Calculated properties

SrPt$_{2}$Ag$_{3}$ (space group No. 191)
functional: r2SCAN meta-GGA
volume per atom: 20.2 A^3/atom